Computed values

Within DFT (PBEsol), a (10-10) film of TaW2 (~8 Å thick ({211} of the parent cubic lattice)) is found to have an electronic density of states near the Fermi level (within about 0.2 eV) of 0.987 states/eV per atom.

TiAlAs in Fdd2 was studied in r2SCAN+rVV10, where its electronic density of states near the Fermi level (within about 0.2 eV) equals 0.323 states/eV per atom.